Relaxed structures from a DFT study of these cases:
- Al on Zn's site with added H near the interface of amorphous Al2O3 on ZnO(11-20)
- Al on Zn's site near the interface of amorphous Al2O3 on ZnO(11-20)

They can include metastable forms and reference structures, such as a clean host or a free molecule. Learned potentials proposed many of the starting structures, and made any amorphous part.

A periodic cell (Al50HO139Zn64, charge -1), relaxed in HSE06:
254
Lattice="11.2082 0 0 0 10.4233 0 0 0 24.4161" pbc="T T T"
Zn 7.519 2.72 0.249
O 3.94 7.178 0.487
O 9.687 1.749 0.571
Zn 3.835 5.173 0.592
O 7.555 10.057 0.561
Zn 9.551 10.218 0.581
O 1.861 4.647 0.729
O 7.546 4.639 0.668
O 3.788 2.096 0.831
Zn 1.87 2.646 0.78
O 9.468 7.304 0.811
Zn 1.992 7.929 0.765
Zn 7.623 7.942 0.799
O 1.999 9.829 0.796
Zn 3.741 0.09 0.923
Zn 9.302 5.27 0.916
O 6.719 2.098 2.135
Zn 10.372 2.534 2.248
O 4.726 4.651 2.246
Zn 6.635 5.202 2.245
Zn 4.83 7.838 2.249
Zn 6.73 0.142 2.288
O 10.396 4.538 2.341
O 6.676 7.206 2.323
O 4.869 9.828 2.329
O 10.39 9.786 2.324
O 1.064 1.986 2.378
Zn 4.873 2.684 2.421
O 1.118 7.199 2.412
Zn 10.47 7.832 2.418
Zn 1.041 10.42 2.35
Zn 1.02 5.245 2.454
Zn 7.62 2.612 3.818
O 7.622 9.757 3.848
O 9.489 1.966 3.892
O 7.582 4.592 3.9
Zn 3.848 5.249 3.902
O 3.895 7.23 3.866
Zn 3.918 0.012 3.988
O 3.933 1.996 3.996
Zn 2.043 2.571 4.007
O 2.006 4.555 3.97
Zn 9.455 5.163 3.996
O 9.496 7.148 3.98
Zn 7.619 7.779 3.954
Zn 2.04 7.859 4.016
O 2.03 9.831 3.98
Zn 9.47 10.414 3.951
O 6.762 1.855 5.392
O 4.775 4.641 5.48
Zn 4.832 7.741 5.544
Zn 6.715 10.339 5.522
O 1.041 1.952 5.585
Zn 10.372 2.559 5.557
O 10.448 4.541 5.568
Zn 6.676 5.149 5.565
Zn 1.104 5.166 5.614
O 6.705 7.146 5.571
O 1.101 7.151 5.599
Zn 10.439 7.792 5.59
O 4.839 9.715 5.554
O 10.408 9.773 5.569
Zn 1.073 10.4 5.604
Zn 4.902 2.604 5.681
Zn 7.506 2.571 7.137
O 7.724 4.606 7.138
O 7.639 9.684 7.143
O 3.779 1.821 7.17
O 9.438 1.935 7.182
Zn 1.993 2.543 7.212
H 5.774 3.24 7.174
O 2.034 4.531 7.227
Zn 3.929 5.126 7.19
Zn 9.568 5.16 7.223
O 3.904 7.124 7.177
O 9.546 7.145 7.213
Zn 2.034 7.733 7.236
Zn 7.652 7.709 7.202
O 1.991 9.703 7.198
Zn 3.882 10.309 7.171
Zn 9.474 10.376 7.22
Zn 4.933 2.569 8.653
Zn 6.691 5.093 8.728
Zn 10.414 2.502 8.789
O 10.47 4.485 8.845
Zn 4.853 7.702 8.803
Zn 10.471 7.75 8.822
O 4.849 9.675 8.771
O 10.436 9.726 8.843
Zn 6.732 10.275 8.793
Zn 1.093 10.368 8.814
O 6.793 1.789 8.874
O 1.091 1.924 8.865
O 4.791 4.605 8.887
Zn 1.126 5.114 8.875
O 1.129 7.104 8.888
O 6.73 7.092 8.854
O 4.003 1.948 10.338
O 7.656 4.47 10.333
Zn 3.917 10.384 10.338
Zn 2.127 2.529 10.432
Zn 7.723 2.482 10.393
O 9.567 7.049 10.431
O 7.7 9.621 10.386
O 2.045 9.727 10.402
O 9.589 1.816 10.46
O 2.018 4.521 10.526
Zn 9.532 5.054 10.479
Zn 3.883 5.152 10.488
O 3.941 7.135 10.465
Zn 7.691 7.665 10.456
Zn 2.083 7.762 10.465
Zn 9.558 10.247 10.542
O 4.921 9.744 11.931
Zn 10.627 2.369 12.007
Zn 4.882 2.487 12.018
Zn 6.791 5.065 12.001
O 1.304 1.794 12.122
O 6.788 1.823 12.074
O 10.51 4.342 12.094
O 4.886 4.51 12.126
Zn 10.457 7.61 12.083
Zn 4.876 7.747 12.078
Zn 1.194 10.237 12.134
Zn 6.819 10.218 12.05
Zn 1.14 5.096 12.236
O 10.513 9.594 12.218
O 6.727 7.053 12.258
O 1.215 7.161 12.252
O 7.998 4.128 13.153
O 9.225 6.508 13.226
O 8.056 9.258 13.213
O 2.657 9.418 13.225
O 9.3 1.532 13.434
O 3.721 1.614 13.36
Al 7.753 2.445 13.446
O 2.457 4.18 13.424
O 3.751 6.784 13.429
Al 4.149 10.332 13.499
Al 9.649 4.816 13.649
Al 4 5.026 13.627
Al 7.85 7.553 13.589
Al 2.288 7.763 13.588
Al 2.164 2.401 13.688
Al 9.583 9.941 13.907
O 0.586 2.855 14.372
O 0.213 5.535 14.358
O 5.501 9.995 14.492
O 11.087 0.261 14.621
O 6.788 2.002 14.843
O 9.939 8.343 14.842
Al 10.394 1.948 14.85
O 4.909 4.215 14.886
O 9.526 3.703 15.082
Al 11.137 7.063 15.146
O 1.354 8.116 15.096
Al 1.29 4.335 15.301
O 7.519 7.323 15.343
Al 6.78 0.268 15.388
O 8.543 10.383 15.529
O 2.747 5.554 15.713
Al 0.978 9.853 15.715
O 2.409 0.362 15.764
O 2.503 2.998 15.84
Al 6.145 3.223 15.965
Al 3.773 4.156 16.287
O 6.86 4.858 16.267
O 4.981 7.707 16.343
Al 8.975 7.817 16.273
Al 6.31 6.529 16.439
O 10.131 1.827 16.613
O 10.294 6.662 16.64
Al 9.97 3.583 16.784
Al 3.144 1.522 16.873
O 0.354 4.379 16.875
O 4.651 2.697 16.968
Al 3.438 6.748 16.981
O 6.335 0.077 17.076
Al 9.446 0.197 17.085
O 11.075 9.736 17.213
O 7.271 2.753 17.364
O 4.535 5.381 17.491
Al 5.018 9.14 17.615
O 1.72 6.817 17.727
O 8.698 8.79 17.69
O 3.942 0.088 17.865
Al 7.417 4.572 17.924
Al 0.174 5.913 17.978
O 7.192 6.574 18.016
O 9.186 4.436 18.147
Al 7.021 1.265 18.23
O 3.848 7.922 18.392
O 2.144 1.609 18.46
O 8.672 0.741 18.621
O 2.767 4.162 18.885
Al 7.573 8.085 18.869
Al 11.085 9.038 18.86
Al 4.496 4.482 19.037
Al 1.317 3.061 19.119
O 10.679 7.315 19.127
Al 2.339 7.667 19.138
O 6.128 9.096 19.137
Al 2.825 0.143 19.194
O 6.253 4.169 19.24
O 1.616 9.257 19.302
O 10.86 2.4 19.37
O 0.377 4.76 19.404
Al 9.96 3.959 19.739
O 6.286 1.475 19.917
Al 9.68 1.273 20.082
O 10.378 9.96 20.195
O 8.638 2.783 20.302
Al 5.715 10.257 20.432
Al 6.967 3.133 20.517
O 2.181 6.656 20.482
O 8.143 7.734 20.489
Al 9.787 6.963 20.643
O 3.913 10.311 20.65
Al 2.323 4.821 20.669
O 4.186 4.738 20.778
O 1.758 3.06 20.886
O 9.461 5.236 20.898
O 6.873 4.379 21.8
O 11.027 7.631 21.757
O 6.635 9.652 21.814
O 1.381 0.173 22.018
O 10.141 1.192 21.961
Al 10.876 9.951 21.951
Al 5.284 5.081 22.094
O 5.454 6.84 22.13
Al 1.599 7.111 22.132
Al 7.094 7.787 22.099
Al 1.646 1.974 22.205
Al 3.138 10.121 22.33
O 1.826 5.294 22.357
Al 8.645 4.948 22.501
O 2.933 8.285 22.514
O 3.298 1.579 22.712
O 8.475 6.796 22.762
O 8.79 3.309 23.099
Al 10.124 2.28 23.365
Al 4.576 7.931 23.387
O 10.165 9.235 23.42
O 0.677 2.758 23.494
O 4.622 4.167 23.479
Al 10.222 7.376 23.534
O 6.121 1.575 23.591
O 10.304 5.337 23.577
O 4.515 9.815 23.556
Al 6.357 10.167 23.581
Al 4.556 2.394 23.66
Al 0.843 5.124 23.765
O 6.385 8.254 23.778
O 0.873 7.013 23.897

A periodic cell (Al50HO139Zn64, charge -1), relaxed in HSE06:
254
Lattice="11.2082 0 0 0 10.4233 0 0 0 24.4161" pbc="T T T"
Zn 7.54 2.717 0.249
O 3.951 7.18 0.493
O 9.665 1.757 0.573
Zn 3.84 5.176 0.603
O 7.559 10.062 0.568
Zn 9.553 10.222 0.574
O 7.552 4.629 0.688
O 1.87 4.651 0.73
O 3.785 2.102 0.816
Zn 1.865 2.645 0.785
O 9.475 7.308 0.808
Zn 2.003 7.945 0.758
Zn 7.633 7.947 0.799
O 2.004 9.843 0.801
Zn 3.75 0.096 0.917
Zn 9.309 5.273 0.899
O 6.729 2.101 2.172
Zn 10.354 2.547 2.248
Zn 6.639 5.22 2.245
Zn 1.037 0.008 2.35
Zn 6.729 0.146 2.286
O 10.401 4.551 2.336
O 4.731 4.668 2.271
O 6.686 7.223 2.332
Zn 4.831 7.826 2.252
O 4.876 9.816 2.318
O 10.386 9.796 2.323
O 1.043 1.997 2.383
Zn 4.884 2.701 2.372
Zn 1.03 5.255 2.444
O 1.125 7.21 2.402
Zn 10.479 7.841 2.41
Zn 7.627 2.637 3.845
O 3.902 1.981 3.901
O 9.489 1.983 3.913
O 7.575 4.612 3.902
O 3.905 7.213 3.883
O 7.618 9.808 3.877
Zn 9.484 0.006 3.954
Zn 2.022 2.584 4.008
O 2.018 4.567 3.958
Zn 3.868 5.233 3.954
Zn 9.446 5.188 3.972
O 9.487 7.173 3.97
Zn 7.619 7.822 3.957
Zn 2.047 7.869 4.005
O 2.023 9.839 3.977
Zn 3.906 10.422 3.956
O 6.717 1.963 5.471
Zn 4.845 2.582 5.532
O 10.409 4.548 5.549
O 4.811 4.57 5.549
Zn 4.836 7.773 5.547
O 4.85 9.742 5.524
Zn 6.702 10.408 5.53
Zn 1.096 0.004 5.621
O 1.113 1.982 5.638
Zn 10.44 2.566 5.558
Zn 1.055 5.207 5.561
Zn 6.683 5.189 5.552
O 1.085 7.189 5.572
O 6.709 7.171 5.574
Zn 10.428 7.808 5.585
O 10.426 9.789 5.566
O 3.951 1.853 7.078
Zn 7.597 2.551 7.137
O 7.653 4.533 7.13
O 1.982 4.628 7.14
O 7.628 9.759 7.144
O 9.465 1.923 7.15
Zn 3.879 5.137 7.218
Zn 9.524 5.14 7.208
O 3.916 7.132 7.163
O 9.509 7.126 7.187
Zn 2.036 7.724 7.219
Zn 7.647 7.784 7.198
O 2.03 9.7 7.184
Zn 3.902 10.331 7.159
Zn 9.5 10.37 7.221
Zn 2.088 2.597 7.31
O 0.993 1.808 8.816
O 6.662 1.926 8.76
Zn 10.405 2.502 8.776
Zn 4.74 2.585 8.775
H 2.954 3.284 8.821
O 10.452 4.489 8.824
O 4.913 4.612 8.815
Zn 6.762 5.164 8.759
O 6.755 7.145 8.842
Zn 4.863 7.717 8.79
Zn 10.458 7.706 8.805
O 4.845 9.689 8.762
O 10.407 9.675 8.832
Zn 1.079 10.295 8.809
Zn 6.689 10.366 8.781
Zn 1.14 5.096 8.86
O 1.118 7.099 8.856
Zn 7.642 2.499 10.349
Zn 2.174 2.587 10.259
O 7.671 4.481 10.345
O 9.498 1.818 10.406
Zn 3.89 5.102 10.425
O 3.965 7.098 10.43
O 9.551 7.057 10.428
O 2.046 9.649 10.384
O 7.656 9.683 10.358
Zn 3.905 10.318 10.374
O 4.049 1.836 10.486
Zn 9.547 5.06 10.484
Zn 2.087 7.683 10.456
Zn 7.689 7.718 10.461
Zn 9.536 10.25 10.514
O 1.98 4.641 10.581
Zn 10.584 2.359 11.921
O 1.273 1.809 11.968
Zn 6.787 5.066 12.01
O 4.917 9.695 11.96
O 6.806 1.826 12.07
Zn 4.901 2.495 12.1
O 10.502 4.32 12.087
O 4.88 4.521 12.124
Zn 10.457 7.629 12.071
Zn 4.88 7.71 12.061
Zn 1.197 10.227 12.075
Zn 6.798 10.22 12.067
O 6.745 7.056 12.244
O 10.51 9.616 12.179
Zn 1.12 5.136 12.278
O 1.203 7.198 12.265
O 7.994 4.13 13.162
O 9.239 6.497 13.208
O 8.075 9.258 13.184
O 2.631 9.448 13.236
O 9.332 1.525 13.416
O 3.68 1.606 13.381
Al 7.785 2.44 13.439
O 2.47 4.165 13.416
O 3.747 6.796 13.414
Al 2.118 2.409 13.456
Al 4.138 10.329 13.514
Al 9.652 4.807 13.634
Al 3.99 5.036 13.65
Al 7.874 7.555 13.573
Al 2.292 7.784 13.588
Al 9.608 9.945 13.879
O 0.239 5.511 14.34
O 0.666 2.804 14.37
O 5.512 10.015 14.487
O 11.116 0.248 14.606
Al 10.441 1.937 14.831
O 6.825 1.995 14.837
O 9.969 8.336 14.789
O 4.912 4.18 14.876
O 9.563 3.675 15.047
Al 11.158 7.047 15.124
O 1.372 8.107 15.105
Al 1.325 4.294 15.319
O 7.55 7.34 15.33
Al 6.799 0.264 15.385
O 8.563 10.351 15.519
O 2.801 5.559 15.661
Al 1.002 9.85 15.72
O 2.436 0.33 15.852
Al 6.161 3.216 15.951
O 2.461 3.05 16.07
Al 9.009 7.867 16.241
Al 3.799 4.147 16.307
O 6.861 4.864 16.255
O 5.009 7.705 16.339
Al 6.351 6.547 16.426
O 10.142 1.822 16.593
O 10.304 6.69 16.619
Al 9.961 3.578 16.766
O 0.319 4.407 16.843
Al 3.147 1.539 16.922
O 4.697 2.679 16.96
Al 3.457 6.744 16.96
O 6.36 0.071 17.072
Al 9.456 0.202 17.081
O 11.075 9.732 17.205
O 7.299 2.759 17.352
O 4.525 5.371 17.508
Al 5.03 9.144 17.618
O 1.736 6.789 17.709
O 8.705 8.79 17.686
O 3.993 0.11 17.919
Al 7.417 4.58 17.917
Al 0.173 5.911 17.953
O 7.196 6.566 18.02
O 9.185 4.437 18.133
Al 7.027 1.274 18.22
O 3.847 7.927 18.369
O 2.162 1.597 18.528
O 8.681 0.748 18.615
O 2.779 4.159 18.941
Al 7.588 8.078 18.864
Al 11.097 9.042 18.853
Al 1.329 3.06 19.142
Al 4.505 4.486 19.056
O 10.695 7.318 19.115
Al 2.342 7.646 19.119
O 6.141 9.084 19.139
Al 2.844 0.123 19.216
O 6.261 4.165 19.238
O 1.626 9.24 19.3
O 10.867 2.398 19.364
O 0.374 4.759 19.379
Al 9.969 3.961 19.721
O 6.3 1.474 19.916
Al 9.688 1.276 20.076
O 10.389 9.963 20.19
O 8.65 2.788 20.303
Al 5.728 10.253 20.424
Al 6.979 3.133 20.512
O 2.196 6.654 20.482
O 8.161 7.734 20.488
Al 9.808 6.965 20.627
Al 2.35 4.819 20.693
O 3.932 10.291 20.669
O 4.211 4.738 20.803
O 1.734 3.08 20.921
O 9.476 5.241 20.886
O 6.892 4.379 21.8
O 11.038 7.635 21.753
O 6.649 9.655 21.816
Al 10.883 9.951 21.946
O 1.392 0.165 22.022
O 10.148 1.191 21.962
Al 5.309 5.084 22.11
O 5.471 6.843 22.137
Al 1.614 7.121 22.126
Al 7.109 7.792 22.096
Al 1.649 1.966 22.214
Al 3.152 10.119 22.333
O 1.854 5.311 22.375
Al 8.66 4.951 22.481
O 2.947 8.285 22.525
O 3.311 1.58 22.702
O 8.482 6.794 22.765
O 8.81 3.323 23.102
Al 10.131 2.278 23.366
Al 4.59 7.932 23.391
O 10.166 9.238 23.416
O 0.685 2.727 23.516
O 4.645 4.173 23.497
Al 10.227 7.381 23.527
O 6.133 1.579 23.606
O 10.322 5.346 23.572
O 4.527 9.817 23.564
Al 6.368 10.169 23.582
Al 4.564 2.398 23.651
Al 0.859 5.153 23.773
O 6.399 8.258 23.78
O 0.88 7.031 23.897
